Computed values

[HSE] francium oxide (space group Fm-3m, no. 225): calculated smallest direct band-gap energy Eg,dir = 2.78 eV, calculated band gap including spin-orbit coupling = 1.89 eV